amorphous HfO2 slab, bare before O was replaced by 2 Cl at 2.5 per nm², recoil ejection of HfCl4 from the surface, collective kick of the HfCl4 unit (shared ligands in) along the surface normal, outward, 2 Hf–O and 4 Cl–Hf bonds to the surface, Hf at −2.38 Å relative to the highest atom, 1.19 nm² cell, 0 K
functional: RPBE on r2SCAN geometries
remark: not checked against measurements; a learned potential made the glass
frozen-geometry removal energy E_rem of neutral HfCl4: 11.37 eV